Computed values

Crystal, System, Functional, Remark, Result
α-cristobalite SiO2(101) with 4.9 Q³ silanols/nm², "Mg atom (in C7H9MgO3; bonded to C, and to 3 O of the surface) of the adsorbed product of the step O-Mg(EtCp)* + O3 → O-Mg(EtCpO3)* (earlier: Mg(EtCp)2 binds at O-H and loses EtCp as EtCpH), at a coverage of 0.61/nm²", PBEsol ΔSCF on r²SCAN+rVV10 geometries, "its lab check passed, but had no case like this; its calibration, in a metal, may not carry over; the product may have lower forms", "Mg 2p3/2 binding energy (referenced to the vacuum level of the adsorbate-free surface, calibrated to one measured line) 55.92 eV"
bare MgO(100), "surface Mg atom (bonded to 5 O, and to N of the adsorbate; 0.1 Å above the adsorbate-free surface's top heavy atom; one of 2 alike) beside intact adsorbed SiH2(NHtBu)2, coverage 0.71 per nm²", HSE06 ΔSCF on r²SCAN+rVV10 geometries, "its lab check passed, but had no case like this; its calibration, in a metal, may not carry over", "Mg 2p3/2 binding energy (referenced to the vacuum level of the adsorbate-free surface, calibrated to one measured line) 53.77 eV"
adsorbate-free W(110), "Mg atom (bonded to 2 C, and to 4 W of the surface) of intact adsorbed MgCp2, at a coverage of 0.88/nm²", RPBE ΔSCF on r²SCAN+rVV10 geometries, "its lab check passed, but had no case like this; partly dissociated, with a bond stretched by over 18%; its calibration, in a metal, may not carry over", "binding energy of the Mg 2p3/2 photoemission line (zero at the Fermi level, calibrated using one measured line) 49.77 eV"
bare GaN(10-10), "Mg atom (bonded to 4 C, and to 2 N of the surface) of intact adsorbed MgCp2, coverage 1.01 per nm²", PBEsol ΔSCF on r²SCAN+rVV10 geometries, "its lab check passed, but had no case like this; partly dissociated, with a bond stretched by over 18%; its calibration, in a metal, may not carry over", "Mg 2p3/2 binding energy (referenced to the vacuum level of the adsorbate-free surface, calibrated to one measured line) 55.65 eV"